Simulation summary

Formula & Symmetry & Case & Theory & Remark & Result & experiment \\
\hline
PdSe$_2$Br$_6$ & P$\bar{1}$, #2 & under 4 GPa & M06-2X & - & theoretical min. direct gap 4.602 eV & - \\
TiVNi & I4mm, #107 & at the lattice parameters of TiNbNi & PBEsol & - & ρ(300 K) 76 μΩ-cm & - \\
NaAg$_3$TiS$_4$ & P$\bar{4}$3m, #215 & - & LDA & - & enthalpy of formation -0.8 eV atom⁻¹ & - \\
Be$_5$Sc & P6/mmm, #191 & - & PBEsol & - & ρλ figure of merit for c-axis transport 11.71 10⁻¹⁶ Ω m² & - \\
ZrTi$_2$O & Cmmm, #65 & - & HSE06 & - & enthalpy of formation -1.5 eV atom⁻¹ & - \\
MgZn$_3$S$_4$ & P3m1, #156 & - & PET-OMat-S (machine-learned potential) & without LO-TO splitting & highest optical phonon frequency at Γ 377 cm⁻¹ & - \\
Sb4SSe5 & C2/m & - & r2SCAN & - & mean density of states in a window of roughly ±0.2 eV centred on E$_F$ 0.101 states/eV per atom & - \\
Fr$_3$CsBr$_4$Cl$_4$ & Amm2, #38 & - & HSE06 & - & theoretical min. direct gap 3.763 eV & - \\
TiGa$_2$Al & I4/mmm, #139 & - & r²SCAN+SOC & - & enthalpy of formation -0.4 eV atom⁻¹ & - \\
RbBrF & I4/mmm, #139 & at the lattice parameters of RbIF & LAK & - & theoretical bandgap energy 2.7 eV & - \\
Sb$_3$O$_4$Br & P4/mmm, #123 & - & MACE-MPA-0 (machine-learned potential) & - & bulk modulus 51 GPa & - \\
Ti$_3$Pt$_3$SnSi$_2$ & Imm2, #44 & - & r2SCAN & - & mass per unit volume 9.373 g/cm^3; mean nearest-neighbor separation 2.514 Å; length of lattice vector a 4.219 Å; unit cell dimension b 12.67 Å; unit-cell edge length c 5.990 Å; avg. NN distance at the Sn site (10 neighbors) 2.875 Å & - \\
VMoSiGe & Pmm2 & - & PBEsol & - & Debye temperature (elastic) 384.6 K & - \\
Be$_2$Sn$_2$P$_3$As & C2, #5 & biaxial ε$_∥$ = +1.2%, (001) plane & PBEsol & doubtful & static dielectric constant κ 14 & - \\
AlIn$_3$N$_2$PAs & P1, #1 & -3% strain along [001], no Poisson relaxation & PET-MAD-S 1.6 (machine-learned potential) & - & strain energy 9.531 meV per atom; uniaxial tensile stress (negative in compression) -5.443 GPa & - \\
LuSc$_2$Co$_3$C$_6$ & C2, #5 & - & N12 & - & enthalpy of formation -0.3 eV atom⁻¹ & - \\
AuLaO$_2$ & R$\bar{3}$m, #166 & at the lattice parameters of AgLaO$_2$ & r2SCAN & - & mean nearest-neighbor separation 2.130 Å; avg. NN distance at the Au site (2 neighbors) 2.025 Å & - \\
RuCo$_3$Al$_4$ & P4/mmm, #123 & - & PBEsol & without LO-TO splitting & highest optical phonon frequency at Γ 419 cm⁻¹ & - \\
BaRhAl$_2$ & R$\bar{3}$m, #166 & - & PET-OMat-S (machine-learned potential) & - & bulk modulus 59 GPa & - \\
K2CaCdBi2 & P-4m2 & - & r²SCAN+rVV10 & doubtful: it includes the strain energy of another functional's geometry & enthalpy of formation -0.7 eV atom⁻¹ & - \\
LiSiNO & Pmmn, #59 & at the lattice parameters of LiTiNO & LDA & - & theoretical bandgap energy 2.9 eV & - \\
KMg$_2$Cd$_2$P$_3$ & R$\bar{3}$m, #166 & - & PBEsol & without LO-TO splitting & highest optical phonon frequency at Γ 377 cm⁻¹ & - \\
rhombohedral perovskite lanthanum aluminium oxide & - & - & r²SCAN+D3(BJ)-ATM & - & static dielectric constant κ 26 & static permittivity = 24 (rhombohedral perovskite, approximate value) \\
RbAgGe$_2$ & P4/mmm, #123 & - & r2SCAN & doubtful & direction-averaged optical dielectric constant 4.868; long-wavelength index of refraction (isotropic average) 2.206 & - \\